First-principles data

| compound | space group | functional | remark | E$_{form}$ [eV per atom] |
|---|---|---|---|---|
| TiAs2O6F2 | P-3 | HSE06+D3(BJ) | - | -1.97 |
| Co5 Ni1 | P4/mmm, No. 123 | DFT-r2SCAN | - | -0.02 |
| La2PtAg | P4/mmm | DFT-PBEsol | - | -0.62 |
| Ge1 Rh4 Ti1 Zn2 | P4/mmm, No. 123 | DFT-HSE06 | doubtful: it includes the strain energy of another functional's geometry | -0.88 |
| BGa4P4Sb | R3m | DFT-HSE06 | doubtful: it includes the strain energy of another functional's geometry | -0.17 |
| Ca1 Hg2 Mg2 | I4/mmm, No. 139 | PET-MAD-S 1.6 (machine-learned potential) | - | -0.38 |
| In1 O4 Rb2 Tl1 | P2/m, No. 10 | DFT-r2SCAN | - | -1.43 |
| C1 Ti1 Zr1 | Pmmn, No. 59 | PET-MAD-S 1.6 (machine-learned potential) | - | -0.74 |
| Hf1 Mo1 Se4 | C2/m, No. 12 | r2SCAN+rVV10 | - | -0.97 |
| Al2 In1 N5 Sc2 | I4mm, No. 107 | DFT-PBEsol | - | -1.16 |
| Cu2 Pb1 Te3 | Imm2, No. 44 | SOGGA | - | -0.01 |
| Mo1 Si2 Zr1 | Pmc2$_1$, No. 26 | DFT-PBEsol | - | -0.57 |